{"formula": "diamond cubic Si", "sg": "Fd-3m", "case": "S on Si's site next to a vacancy of Si, charge +1, spin 1/2, about Cs symmetry, nucleus: Si with 4 Si at 2.35 to 2.36 Å, 3.83 Å from the atom with the most spin, mean of 2 alike", "xc": "PBEsol on HSE06 geometries", "remark": "the isotropic part lacks core polarization", "²⁹Si isotropic hf coupling (Axx + Ayy + Azz)/3 [MHz]": -24.3, "anisotropic ²⁹Si hyperfine constant b (A∥ = a + 2b) [MHz]": -4.18}